At the optB88-vdW//r2SCAN+rVV10 level, tricarbonyl(cycloheptatriene)molybdenum adsorbed on a full inhibitor layer of acetylacetone (enol) (bound by Hacac + NH2* → C5H7O2* + NH3; 3.4 per nm²), less one molecule per cell, on non-crystalline Si3N4 with 4.3 surface NH2 and 4.3 surface NH per square nanometer (A = 1.16 nm² per cell) (remark: not checked against measurements; one patch of a glass that a learned potential made; the slab has a lower form) shows a molecular adsorption energy (negative if bound) of -1.06 eV.

At the HSE06-D3(BJ)//r2SCAN+rVV10 level, H2O adsorbed on a full inhibitor layer of butylphosphonic acid (bound by BuPO3H2 + OH* → PC4H10O3* + H2O; 0.7 per nm²) on methylated amorphous SiO2 (a model of SiOCH), with 2.8 Si-CH3 and 1.4 OH per nm² (1.45 nm² cell) (remark: r2SCAN+rVV10 missed its lab check on layers' densities and losses; one patch of a glass that a learned potential made; the slab may have a lower form) shows a molecular adsorption energy (negative if bound) of -0.50 eV.

According to r2SCAN+rVV10, HfCl4 adsorbed on a full inhibitor layer of butylamine (bound by BuNH2 + OH* → C4H10N* + H2O; 4.2 per nm²) on a-HfO2 with a surface OH coverage of 6.7 per nm² (A = 1.19 nm² per cell) (remark: not checked against measurements; it binds more strongly between the inhibitors; one patch of a glass that a learned potential made) has a molecular adsorption energy (negative if bound) of -0.78 eV.

According to r2SCAN+rVV10, (1-ethyl-1,4-cyclohexadiene)(ethylbenzene)ruthenium adsorbed on a full inhibitor layer of butylphosphonic acid (bound by BuPO3H2 → PC4H10O3* + ½ H2; 5.6 per nm²) on clean TiN(100) (A = 1.78 nm² per cell) (remark: not checked against measurements; its electronic state is in doubt) has a molecular adsorption energy (negative if bound) of -0.52 eV.

According to rev-vdW-DF2//r2SCAN+rVV10, bis(diethylamino)silane adsorbed on a full inhibitor layer of (dimethylamino)trimethylsilane (bound by SiMe3(NMe2) → SiC5H14N* + ½ H2; 1.9 per nm²), less one molecule per cell, on bare ruthenium(0001) (A = 1.57 nm² per cell) (remark: not checked against measurements; the inhibitors move aside, over an unknown barrier) has a molecular adsorption energy (negative if bound) of -3.29 eV.

At the rev-vdW-DF2//r2SCAN+rVV10 level, H2 adsorbed on a full inhibitor layer of methanesulfonic acid (bound by MeSO3H → CH3SO3* + ½ H2; 5.4 per nm²) on bare copper(111) (A = 1.48 nm² per cell) (remark: r2SCAN+rVV10 missed its lab check on layers' densities and losses) shows a molecular adsorption energy (negative if bound) of 0.12 eV.

According to r2SCAN+rVV10, tetrakis(dimethylamido)hafnium adsorbed on a full inhibitor layer of benzaldehyde (bound by benzaldehyde → C7H5O* + ½ H2; 2.0 per nm²) on bare tungsten(110) (A = 1.48 nm² per cell) (remark: not checked against measurements) has a molecular adsorption energy (negative if bound) of -0.96 eV.